We ran PBEsol on BaSr2Sn3O9 [P-3m1] and found that its density is 6.600 g/cm³, its mean distance to the nearest neighbour is 2.200 Å, its lattice constant a is 5.778 Å, its lattice constant c is 7.071 Å and its mean distance from the Sn site to its 6 nearest neighbours is 2.043 Å.
We ran PBEsol on pyrochlore Lu2Ti2O7 [Fd-3m] and found that its mean electronic relative permittivity is 6.125, its long-wavelength refractive index (mean over directions) is 2.475 and its birefringence (extraordinary less ordinary index) is 0.000.
When AlCu2InO4 [P-3m1] (with the lattice vectors of ScCu2InO4) is calculated with r²SCAN+D3(BJ), the bulk modulus is 103 GPa.
When Ba3MgSn4O12 [Pmm2] is calculated with PBEsol (remark: doubtful), the hole mass (harmonic mean over directions) is 2.215 m_e.